| compound | case | functional | remark | ZPE-uncorrected reaction energy (electronic energies only) [eV] | free energy change of the reaction at 200 °C, 1 bar of each gas [eV] | free energy change of the reaction at 300 °C, 1 bar of each gas [eV] | free energy change of the reaction at 400 °C, 1 bar of each gas [eV] |
|---|---|---|---|---|---|---|---|
| the reaction Ru(CH2CHCH2)2(cod)(g) + 3/2 (CH3)3CNH2(g) → Ru(s) + 37/6 CH3CHCH2(g) + 3/2 HCN(g) | cod: 1,5-cyclooctadiene | optB88-vdW//rev-vdW-DF2 | this method missed its lab check, putting depositions too far uphill | 3.52 | -1.94 | -2.97 | -3.99 |
| reaction 3 Rh(CH2CHCH2)(CO)2(g) + 8 SiH2I2(g) → Rh3Si4(s) + 4 SiI4(g) + 3 CH3CHCH2(g) + 6 CO(g) + 13/2 H2(g) | - | RPBE//rev-vdW-DF2 | this method missed its lab check, putting depositions too far uphill | -2.04 | -6.62 | -7.52 | -8.42 |
| reaction 5/3 CuAl2(s) + AlH(CH3)2(g) → 2/3 Al4C3(s) + 5/3 CuAl(s) + 7/2 H2(g) | - | optB88-vdW//rev-vdW-DF2 | this method missed its lab check, putting depositions too far uphill | -0.76 | -2.11 | -2.28 | -2.46 |
| the reaction Mo(CH2CHCH2)Cp(CO)2(g) + 8 HCOOH(g) → Mo(s) + 18 CO(g) + 13 H2(g) | - | optB88-vdW//rev-vdW-DF2 | this method missed its lab check, putting depositions too far uphill | 19.91 | 1.79 | -1.26 | -4.32 |
| MoSi₂(s) growth from the gas-phase reactants Mo(C₆H₆)₂ + 2 SiCl₄ + 4 H₂ with 2 C₆H₆ and 8 HCl as gaseous by-products | - | optB88-vdW//rev-vdW-DF2 | this method missed its lab check, putting depositions too far uphill | 3.54 | 1.23 | 0.75 | 0.27 |
| process that consumes Ir(CH₂CHCH₂)₃(g) and 9 NH₃(g) and evolves 9 HCN(g) and 33/2 H₂(g) per atom of solid iridium deposited | - | r2SCAN+rVV10//rev-vdW-DF2 | this method missed its lab check, putting depositions too far uphill | 20.44 | 6.95 | 4.91 | 2.82 |
| reaction 5 [AlH(CH3)2]2(g) + TiI4(g) → TiAl2(s) + 4 Al(CH3)3(g) + 4 Al(CH3)2I(g) + 5 H2(g) | - | r2SCAN+rVV10//rev-vdW-DF2 | this method missed its lab check, putting depositions too far uphill | 2.52 | -2.68 | -3.68 | -4.68 |
| reaction Rh(hfac)(CO)2(g) + 1/2 Si2H6(g) → Rh(s) + SiH3OC(CF3)(CHC(CF3)(O))(g) + 2 CO(g) | hfac: hexafluoroacetylacetonate | rev-vdW-DF2 | this method missed its lab check, putting depositions too far uphill | 0.88 | -0.28 | -0.51 | -0.73 |
| the reaction NbI5(g) + 13/4 SiH3N(CH3)2(g) → NbSi2(s) + 5/4 SiI4(g) + 13/4 CH3NCH2(g) + 13/2 H2(g) | - | RPBE//rev-vdW-DF2 | this method missed its lab check, putting depositions too far uphill | 2.42 | -2.16 | -2.96 | -3.76 |
| net ALD reaction Ta(CH₃O)₅(g) + 3 Al(CH₃)₃(g) → Al₃Ta(s) + 9 CH₄(g) + 3 H₂(g) + 5 CO(g) | - | optB88-vdW//rev-vdW-DF2 | this method missed its lab check, putting depositions too far uphill | 4.93 | -3.25 | -4.73 | -6.18 |
| reaction Co(acac)2(g) + 11 H2(g) → Co(s) + 2 CH3CHCH2(g) + 4 CH4(g) + 4 H2O(g) | acac: acetylacetonate | rev-vdW-DF2 | this method missed its lab check, putting depositions too far uphill | -5.72 | -4.01 | -3.98 | -3.92 |
| reaction WOCl4(g) + 4 SiH3N(CH3)2(g) → WSi2(s) + 3 CH3NCH2(g) + 2 SiCl2(g) + HCN(g) + CO(g) + 10 H2(g) | - | RPBE//rev-vdW-DF2 | this method missed its lab check, putting depositions too far uphill | 7.48 | -1.38 | -2.91 | -4.46 |